In2AlGaTe4 [I-42m] by r²SCAN -> ΔEf -0.42 eV per atom
Br6GaIn [C2, monoclinic] by r²SCAN+D3(BJ) -> ΔEf -1.15 eV per atom
HP3-S2Si by r²SCAN -> ΔEf -0.76 eV per atom; vs measured: S2Si (Ibam): formation enthalpy -250.6 kJ/mol (298 K)
KRb2Sc3Te6 [Cm, monoclinic] by GGA-PBEsol -> ΔEf -1.24 eV per atom
C2NbSc [R-3m, rhombohedral] by GGA-PBEsol -> ΔEf -0.69 eV per atom
Al2BaGe2 [I4/mmm, tetragonal] by WC -> ΔEf -0.44 eV per atom
Ge7Sn [I-42m, tetragonal] by WC (remark: doubtful: it includes the strain energy of another functional's geometry) -> ΔEf 0.02 eV per atom
KCdAs [P4/nmm] by LDA (remark: doubtful: it includes the strain energy of another functional's geometry) -> ΔEf -0.48 eV per atom
HfN2Zr3 [Amm2, orthorhombic] by GGA-PBEsol -> ΔEf -1.37 eV per atom
CuRh2Ti [P4/mmm, tetragonal] by HSE -> ΔEf -0.66 eV per atom
MgSSc2SeTe2 [P1, triclinic] by r²SCAN+SOC -> ΔEf -1.40 eV per atom
CdMgSe3Zn [Imm2, orthorhombic] by r²SCAN -> ΔEf -1.01 eV per atom
AsCsP2Zn4 [P4/mmm, tetragonal] by HSE -> ΔEf -0.39 eV per atom
N3OTi4 [Cmmm, orthorhombic] by GGA-PBEsol -> ΔEf -2.12 eV per atom
AlC2Zr [P4/mmm, tetragonal] by RPA@r²SCAN -> ΔEf -0.09 eV per atom
BiLaO6Ru [P312, trigonal] by r²SCAN+rVV10 -> ΔEf -1.90 eV per atom